Calculated properties

With r2SCAN+rVV10, we obtain for Cl adsorbed on clean Al(111), coverage 1.2 nm⁻² (0.83 nm² surface cell) (remark: from a provisional projection) a mean ICOHP of the intact Al–Al back bonds before modification, for surface Al bonded to 1 Cl of the added atoms of -1.97 eV and a ⟨ICOHP⟩ of intact Al–Al backbonds, after modification, surface Al with 1 added Cl of -1.63 eV.